Calculated properties

GGA-PBEsol gives Ti-doped m-HfO2 (P21/c), 6.25 cat% Ti (coherent with the (111) plane of the polar phase at +3% biaxial strain, in its own most stable orientation, one SQS supercell (Hf30Ti2O64)) (remark: not checked against measurements) a mean static k value at fixed strain of 21.0, a zero-frequency out-of-plane permittivity, strain-clamped, with long axis roughly 55° and twofold axis roughly 55° from the film normal and the normal in the obtuse monoclinic angle of 21.3, an orientationally averaged ε_∞ of 5.23, a minimum principal value of the static relative permittivity tensor at fixed strain of 16.3, a middle eigenvalue of the static dielectric tensor at fixed strain of 22.3 and a highest principal component of the static clamped-strain permittivity of 24.5.

LAK on r2SCAN geometries gives an O atom (bonded to 2 Ga and 1 Zn; 2.81 Å from the defect) at an O vacancy holding one H (charge -1; as H on metal; the missing O was bonded to 3 Ga; nearest metals Ga at 1.8 Å, Ga at 2.4 Å, Ga at 2.5 Å, Ga at 2.6 Å and Zn at 3.0 Å) in amorphous gallium zinc oxide with an atomic Ga:Zn ratio of 2:1 (remark: such values missed their lab check; a learned potential made the glass; metals trap two of the electrons, and in HSE06 such forms are almost never as stable as charge +1) a ¹⁷O quadrupolar coupling constant C_Q of 4.98 MHz.

HSE06 ΔSCF on r2SCAN geometries predicts that the Sc_Sn defect in rutile tin dioxide (charge -1, atom: Sn with 6 O at 2.04 to 2.08 Å, 3.2 Å from the defect) (remark: such values missed their lab check, which had only other elements) has a ΔBE(Sn 3d) vs. defect-free bulk of -0.49 eV.

HSE06 on r2SCAN geometries predicts that an O atom (bonded to 4 Zn; 3.19 Å from the defect) at an O vacancy (charge 0; the missing O was bonded to 4 Zn; nearest metals Zn at 1.5 Å, Zn at 1.5 Å, Zn at 1.8 Å, Ga at 2.9 Å and Zn at 3.0 Å) in amorphous gallium zinc oxide with an atomic Ga:Zn ratio of 1:2 (remark: such values missed their lab check; a learned potential made the glass) has a ¹⁷O quadrupolar coupling constant C_Q of -1.94 MHz.

ωB97X-D3(BJ) gives the transition state of the gas-phase reaction Al(CH3CH(CH3)O)(CH3)2 + SiH3OH → Al(CH3CH(CH3)O)(OSiH3)(CH3) + CH4 (singlet path; second reactant: a molecular model of a lone silanol, in its smallest model; surface modeled: silica) a H-C distance (forming bond) of 1.54 Å and a Mayer bond index for the forming H-C bond of 0.33.

CCSD(T)//ωB97X-D3(BJ) predicts that the gas-phase dissociation Te(OEt)2 → Te(OEt) + OEt (remark: not checked against measurements; a structure keeps a stray imaginary mode) has a bond cleavage energy at 0 K of 2.48 eV.

rev-vdW-DF2 gives a pseudomorphic Zn film on Al(100) (remark: the same calculation in r2SCAN+rVV10 missed its lab check on wetting) an incremental formation energy per atom of layer 1 vs. unstrained bulk metal (negative values indicate wetting) of 0.00 eV, an incremental formation energy per atom of layer 2 vs. unstrained bulk metal of 0.05 eV, an incremental formation energy per atom of layer 3 vs. unstrained bulk metal of 0.02 eV, a difference in surface energy between the 1 ML-covered and clean substrate, film atoms referenced to the bulk metal of -0.01 J/m2, an E_b per atom at 1 ML vs. free atoms (positive = bound) of 1.11 eV and an energy change per atom on swapping the first monolayer with the substrate's outermost layer of 0.05 eV.

r2SCAN with a full core hole gives an O atom (neighbours In at 2.06 Å (which has 5 O), In at 2.07 Å (6 O), In at 2.12 Å (6 O)) in a-In2O3 (melt-quench model no. 4, without defects, 1 eV smearing, energy calibration from the experimental ZnO peak position) (remark: such values missed their lab check; a learned potential made the glass) an O K-edge absorption onset at a cross section of 0.25 Mb of 531.36 eV, an O K-edge XAS centroid (528–548 eV) of 538.14 eV, an O K-edge XAS peak position (1st of 3 peaks) of 533.4 eV, an O K-edge XAS peak position (peak 2 of 3) of 538.1 eV and an O K-edge absorption peak energy (3rd of 3 peaks) of 545.1 eV.

ωB97M-V//ωB97X-D3(BJ) gives the gas-phase dissociation TaCl4(dmae)⁺ → TaCl3(dmae) + Cl⁺ (dmae: 2-dimethylaminoethoxo) (remark: not checked against measurements) a dissociation energy at 0 K of 7.44 eV.

r2SCAN with HSE06 band edges predicts that the Fe_Sc defect in ordered Sc0.125Al0.875N (Cm, #8) (atomically ordered alloy, growth limit most favourable to defect formation, iron and scandium chemical potentials of 0 and -3.33 eV, respectively, measured from the elements) (remark: the host itself is unstable; the chemical potentials are unsure; not checked against measurements) has an energy of formation for net charge +2 with the electron chemical potential at the VBM of -1.86 eV, an energy of formation for net charge +1 with the electron chemical potential at the VBM of -1.20 eV, an energy of formation for net charge 0 with the electron chemical potential at the VBM of -0.01 eV, an energy of formation for net charge -1 with the electron chemical potential at the VBM of 3.91 eV, an energy of formation for net charge -2 with the electron chemical potential at the VBM of 9.52 eV and a formation energy for E_F in the middle of the band gap of -0.01 eV.

PBEsol ΔSCF on r2SCAN+rVV10 geometries predicts that a C atom (in C10H8Ru; bonded to H, 2 C and Ru; C-C 1.42 to 1.45 Å, C-Ru 2.21 Å; one of 4 alike) of reacted RuCp2 (split into C10H8Ru (on Ir) and 2 × H (on Ir)) on clean Ir(111) (areal coverage of 0.98 per square nanometer) (remark: not checked against measurements; other products may be lower) has a C 1s CLS (reference: C bonded to H, 2 C and Ru in RuCp2 gas, adsorbate-free surface WF added) of -0.09 eV.

GGA-PBEsol predicts that aluminum(243) surface (Fm-3m, #225) (vicinal to (111), no surface reconstruction) (remark: not checked against measurements) has an electron work function of 4.18 eV. In the lab, Al (Fm-3m) shows a work function of 4.28 eV (clean metal electrode).